Calculated properties

G0W0@ωB97X-D3(BJ)//ωB97X-D3(BJ) gives gaseous ZrCl2(NEt2) (name: dichloro(diethylamido)zirconium) (remark: not checked against measurements) a negative of the energy of occupied level 19 relative to vacuum, counted from the highest, degenerate levels grouped of 23.9 eV, a negative of the energy of occupied level 20 relative to vacuum, counted from the highest, degenerate levels grouped of 24.9 eV, a negative of the energy of occupied level 21 relative to vacuum, counted from the highest, degenerate levels grouped of 27.8 eV, a negative of the energy of occupied level 22 relative to vacuum, counted from the highest, degenerate levels grouped of 36.8 eV and a negative of the energy of occupied level 23 relative to vacuum, counted from the highest, degenerate levels grouped of 37.4 eV.
G0W0@ωB97X-D3(BJ)//ωB97X-D3(BJ) predicts that gaseous CoOBr2 (name: dibromooxocobalt) (remark: not checked against measurements) has a negative of the energy of occupied level 19 relative to vacuum, counted from the highest, degenerate levels grouped of 16.1 eV, a negative of the energy of occupied level 20 relative to vacuum, counted from the highest, degenerate levels grouped of 16.5 eV, a negative of the energy of occupied level 21 relative to vacuum, counted from the highest, degenerate levels grouped of 24.4 eV, a negative of the energy of occupied level 22 relative to vacuum, counted from the highest, degenerate levels grouped of 29.0 eV and a negative of the energy of occupied level 23 relative to vacuum, counted from the highest, degenerate levels grouped of 30.8 eV.
G0W0@ωB97X-D3(BJ)//ωB97X-D3(BJ) predicts that gaseous MoO2Cl(NEtMe) (name: chloro(ethylmethylamido)dioxomolybdenum) (remark: not checked against measurements) has a negative of the energy of occupied level 19 relative to vacuum, counted from the highest, degenerate levels grouped of 24.4 eV, a negative of the energy of occupied level 20 relative to vacuum, counted from the highest, degenerate levels grouped of 24.8 eV, a negative of the energy of occupied level 21 relative to vacuum, counted from the highest, degenerate levels grouped of 27.9 eV and a negative of the energy of occupied level 22 relative to vacuum, counted from the highest, degenerate levels grouped of 28.5 eV.
G0W0@ωB97X-D3(BJ)//ωB97X-D3(BJ) predicts that gaseous Co(acac)3 (name: tris(acetylacetonato)cobalt) (remark: not checked against measurements) has a negative of the energy of occupied level 19 relative to vacuum, counted from the highest, degenerate levels grouped of 15.0 eV, a negative of the energy of occupied level 20 relative to vacuum, counted from the highest, degenerate levels grouped of 15.9 eV, a negative of the energy of occupied level 21 relative to vacuum, counted from the highest, degenerate levels grouped of 16.2 eV, a negative of the energy of occupied level 22 relative to vacuum, counted from the highest, degenerate levels grouped of 16.4 eV, a negative of the energy of occupied level 23 relative to vacuum, counted from the highest, degenerate levels grouped of 17.0 eV and a negative of the energy of occupied level 24 relative to vacuum, counted from the highest, degenerate levels grouped of 18.2 eV.